With SOGGA11, we obtain for a nitrogen-for-carbon substitution (site 3 of 5) in rhombohedral C5 Si2 Ti1 W2 (space group R3m) (on 1 of 20 sublattice sites) a density of states within about 0.4 eV of the Fermi energy of 0.415 states/eV per atom.

Calculations on an yttrium-for-scandium substitution (site 2 of 4) in orthorhombic Ag2 Co1 Sc6 (space group Amm2) (on 1 of 18 sublattice sites) with DFT-HSE06 (remark: doubtful: the cells may differ in a second way, such as a distortion that only some of them made, so their differences needn't come from the stated change) yield a density of states within about 0.4 eV of the Fermi energy of 0.813 states/eV per atom.

With DFT-HSE06, we obtain for Li substituting for Au in YAuSi (space group P31m) (1 in 9) a density of states within about 0.4 eV of the Fermi energy of 0.131 states/eV per atom.

With DFT-r2SCAN, we obtain for a neutral cobalt-on-vanadium antisite in cubic Co1 Fe1 Mn1 V1 (space group F4̄3m) (32-site supercell) (remark: doubtful) a density of states within about 0.4 eV of the Fermi energy of 0.340 states/eV per atom, a DOS spin polarization near E_F of 37.25 %, a total spin moment m_s of the cell of 43.91 Bohr magnetons and a largest single-site spin moment (m_max) of 3.199 Bohr magnetons.

With DFT-r2SCAN, we obtain for a bismuth-for-rhenium substitution in orthorhombic Nb2 Re1 Se8 W1 (space group Pmm2) (on 1 of 4 sublattice sites) a density of states within about 0.4 eV of the Fermi energy of 0.310 states/eV per atom, a DOS spin polarization near E_F of -31.20 % and a largest single-site spin moment (m_max) of 0.512 Bohr magnetons.

Calculations on hexagonal Ag3 Cu1 Pd6 Sr2 (space group P6̄m2) with BEEF-vdW yield a density of states within about 0.4 eV of the Fermi energy of 0.408 states/eV per atom and a formation energy referenced to the P6/mmm phases of SrPd₃Cu₂ and SrPd₃Ag₂ of 10.54 meV per atom.

With vdW-DF-C09, we obtain for a neutral nickel vacancy (site 2 of 3) in orthorhombic Ir3 Ni5 (space group Cmmm) (32-site supercell) a density of states within about 0.4 eV of the Fermi energy of 1.564 states/eV per atom.

Calculations on a beryllium-for-copper substitution in tetragonal Al1 Cu1 Pt2 (space group P4/mmm) (on 1 of 8 sublattice sites) with DFT-HSE06 yield a density of states within about 0.4 eV of the Fermi energy of 0.175 states/eV per atom.

With TPSS, we obtain for orthorhombic S2 Sb1 Sc4 (space group Cmcm) a density of states within about 0.4 eV of the Fermi energy of 0.589 states/eV per atom.

With r²SCAN+D3(BJ), we obtain for a neutral carbon self-interstitial in rhombohedral C1 O1 Zr6 (space group R32) (32-site supercell) a density of states within about 0.4 eV of the Fermi energy of 0.753 states/eV per atom.

With r²SCAN+D3(BJ), we obtain for tetragonal Ga1 Pd1 Sc3 Sn1 (space group I4/mmm) a density of states within about 0.4 eV of the Fermi energy of 0.715 states/eV per atom and a formation energy referenced to the P4/mmm phases of Sc₃PdGa₂ and Sc₃PdSn₂ of 23.90 meV per atom.

With DFT-PBEsol, we obtain for a scandium-for-yttrium substitution in tetragonal La1 Pd9 Y2 (space group P4/mmm) (on 1 of 4 sublattice sites) a density of states within about 0.4 eV of the Fermi energy of 0.563 states/eV per atom.

Calculations on a silicon-for-germanium substitution in cubic Ge1 Hf1 (space group Fm3̄m) (on 1 of 16 sublattice sites) with DFT-r2SCAN yield a density of states within about 0.4 eV of the Fermi energy of 0.222 states/eV per atom.

Calculations on a neutral zirconium vacancy in cubic Cu4 Ni1 Zr1 (space group F4̄3m) (24-site supercell) with BLYP yield a density of states within about 0.4 eV of the Fermi energy of 0.534 states/eV per atom.

Calculations on tetragonal Ga5 Pd1 Sc1 (space group P4/mmm) with DFT-r2SCAN yield a density of states within about 0.4 eV of the Fermi energy of 0.313 states/eV per atom.

Calculations on monoclinic Al4 In1 Ni8 Sn1 Y2 (space group C2/m) with DFT-HSE06 yield a density of states within about 0.4 eV of the Fermi energy of 0.473 states/eV per atom and a formation energy referenced to the R3̄m phases of YNi₄SnAl₂ and YNi₄InAl₂ of 0.541 meV per atom.

Calculations on a calcium-for-strontium substitution (next to 5 Ga and 2 Ge) in orthorhombic Ga3 Ge1 Sr4 (space group Pmm2) (on 1 of 16 sublattice sites) with vdW-DF2 yield a density of states within about 0.4 eV of the Fermi energy of 0.736 states/eV per atom.

With DFT-HSE06, we obtain for a lead-for-vanadium substitution (7-fold site) in tetragonal Se4 V5 (space group I4/m) (on 1 of 15 sublattice sites) a density of states within about 0.4 eV of the Fermi energy of 0.382 states/eV per atom.

Calculations on a scandium-for-tantalum substitution in D022 tantalum trialuminide (space group I4/mmm) (on 1 of 9 sublattice sites) with DFT-PBEsol yield a density of states within about 0.4 eV of the Fermi energy of 0.229 states/eV per atom.

With v2-sregTM, we obtain for Pb substituting for Al (next to 8 Al and 4 W) in W2RuAl5 (space group P4/mmm) (1 in 20) a density of states within about 0.4 eV of the Fermi energy of 0.606 states/eV per atom.

With DFT-PBEsol, we obtain for cubic Cu7 P1 (space group Fm3̄m) a density of states within about 0.4 eV of the Fermi energy of 0.289 states/eV per atom.

With SOGGA11, we obtain for a neutral interstitial hydrogen atom in hexagonal Ag1 Au6 Sn1 (space group P6̄m2) (24-site supercell) a density of states within about 0.4 eV of the Fermi energy of 0.287 states/eV per atom.

Calculations on a neutral silicon-on-boron antisite in T2-Ta₅B₂Si (32-site supercell) with r²SCAN+SOC yield a density of states within about 0.4 eV of the Fermi energy of 0.283 states/eV per atom.

Calculations on a bromine-for-tellurium substitution in orthorhombic Mg1 Pd7 Te2 (space group Fmmm) (on 1 of 6 sublattice sites) with GAM yield a density of states within about 0.4 eV of the Fermi energy of 0.486 states/eV per atom.